Calculated properties

* amorphous hydrogenated silicon-rich nitride (SiN:H) with 13 atomic percent hydrogen (simulation cell Si52N56H16), reaction Si-H + NH3 → Si-NH2 + H2 of one molecule with one Si-H bond, at one 1.48 Å Si–H bond selected for a low transition-state energy, attacked Si coordinated by 1 H and 3 N, leaving H by 1 Si: PBE0-D3(BJ) on r2SCAN+rVV10 geometries (remark: barely checked against measurements; the glass is a bond-switching model; other bonds change too; probably about 0.2 eV too low, to judge by coupled cluster on molecules; includes the molecule's move from another atom, where it may react more easily; a higher saddle may lie on the way) activation energy E_a from the lowest-energy pre-reaction state at the bond 1.43 eV
* amorphous Ga2O3, O atom (bonded to 3 Ga; 3.08 Å from the defect) (the lower in coupling of 2 such) at an O vacancy holding one H (charge +1; as H on metal; the missing O was bonded to 3 Ga; nearest metals Ga at 1.6 Å, Ga at 2.8 Å, Ga at 3.0 Å, Ga at 3.1 Å and Ga at 3.3 Å): LAK on r2SCAN geometries (remark: such values missed their lab check; a learned potential made the glass) ¹⁷O NMR quadrupolar coupling parameter C_Q 5.04 MHz
* InAl3As4 (P-43m, no. 215), nickel on the aluminum site (NiAl), ordered phase of the alloy: r2SCAN Bader charge on Ni for defect charge state q = 0 0.41 e, Bader charge on Ni for defect charge state q = -1 0.42 e, Bader charge on Ni for defect charge state q = -2 0.23 e
* C (Fd-3m), Au on C's site, charge +2, spin 1/2, about C3v symmetry, nucleus: C with 4 C at 1.52 to 1.54 Å, 3.64 Å from the atom with the most spin, mean of 3 alike: r2SCAN on HSE06 geometries Voronoi spin population of the atom 0.011 electrons
* gaseous SiBr3OCH2CH3: ωB97X-D3(BJ) dipole moment μ 2.15 D
* reaction of SiF3–OSiH3 (model compound for SiO2) with H3PO4 and the H3O⁺ ion that cleaves the Si–O linkage in water, 1 M pre-complexed etchant, +3 explicit H2O, associative route: ωB97M-V/SMD//B3LYP-D4 (remark: this method missed its lab check; rough, as its top isn't a saddle) in vacuo electronic energy contribution to the free energy of activation at 25 °C 20.7 kJ/mol, implicit solvation contribution to the free energy barrier at 25 °C -24.5 kJ/mol, ZPE correction to the activation free energy at 25 °C 8.4 kJ/mol, thermal enthalpy term in the activation free energy at 25 °C 0.4 kJ/mol, entropic barrier −TΔS‡ at 25 °C 55.8 kJ/mol
* P63mc phase of ZnO incorporating 1.2×10²¹ Ce atoms per cm³ in place of 2.78% of its Zn atoms, periodic array of neutral dopants, undoped r2SCAN lattice, site symmetry m, no SOC: HSE06 on r2SCAN geometries (remark: this method missed its lab check; another form is close in energy, and other methods may prefer it) absorption-edge blueshift of the pristine host in the rigid-band approximation (RBA) at equivalent electron doping 1.320 eV, rigid-band conductivity effective mass of the pure host at the same free-electron density 0.447 m_0, bare plasma frequency ω_p of the pristine host under rigid-band n-type doping to the same carrier density 1.90 eV
* beta-silicon nitride, titanium-magnesium pair (TiSi–MgSi), lowest formation energy configuration for each q: HSE06 (remark: not checked against measurements) V_rel (q = 0) 13.3 Å3, formation energy sensitivity to equibiaxial tensile strain in the (001) plane for the defect with charge 0, ∂E_form/∂ε -493 meV/%, rate of change of the formation energy with uniaxial-stress tensile strain along [100], q = 0, lowest value over orientations -241 meV/%, highest slope of formation energy vs. tensile strain among defect orientations, uniaxial stress along [100], charge 0 -89 meV/%
* ligand redistribution TaH3(CH3O)2(g) + SiH4(g) → TaH4(CH3O)(g) + SiH3OCH3(g): ωB97X-D3(BJ) change in entropy from reactants to products at 298 K and 1 bar 25.8 J/(mol K), zero-point energy difference (products minus reactants) 0.7 kJ/mol
* wurtzite gallium(III) nitride, silicon on the nitrogen site (SiN), charge state q = 0, spin S = 1/2: HSE06 (remark: from a small supercell, whose images affect the defect strongly) 4th shortest Si–Ga interatomic distance 2.27 Å, bond-stretching force constant k between Si and its 4th closest Ga atom 9.2 eV/Å²
* a-SrTiO3, reaction Sr-O + H2 → Sr-H + H-O of one molecule with one Sr-O bond, at a representative 2.48 Å Sr–O bond, with the attacked Sr coordinated by 6 O, and the leaving O by 1 Ti and 3 Sr at 99°, 110° and 149° to that bond: PBE0-D3(BJ) on r2SCAN+rVV10 geometries (remark: a learned potential made the glass; reducing the cations instead may be far more favourable; the attacked bond doesn't fully break) computed supercell bandgap at the Γ point in the transition state 4.88 eV, computed product-state energy gap of the cell at the Gamma point 4.83 eV
* amorphous InGaZnO4 cooled from the melt at 3 K/ps, In atom (bonded to 6 O; 3.58 Å from the defect) at interstitial H (charge +1; as a hydroxyl; nearest metals Ga at 2.3 Å, Ga at 2.6 Å, In at 2.8 Å, Zn at 2.9 Å and In at 3.0 Å): HSE06 on r2SCAN geometries (remark: such values missed their lab check, which had only other elements; a learned potential made the glass; includes a lasting rearrangement of the glass) ¹¹⁵In NQCC (C_Q) 136 MHz